zinc-blende ZnO, (110) facet, film thickness 6.5 Å by rigid-ion Morse (force field) -> surface energy 1.29 J/m²
Zr$_2$SiGe (Pmn2$_1$), (100) facet, film thickness 7.6 Å by DFT-LDA (remark: doubtful: it includes the strain energy of another functional's geometry) -> surface energy 2.00 J/m²
RuCoSi$_2$ (P2$_1$), (100) facet, film thickness 13.8 Å by DFT (PBE) -> surface energy 2.34 J/m²
rock-salt zirconium(III) nitride (Fm$\bar{3}$m), (110) facet, film thickness 8.0 Å by DFT-LDA (remark: doubtful: it includes the strain energy of another functional's geometry) -> surface energy 3.17 J/m²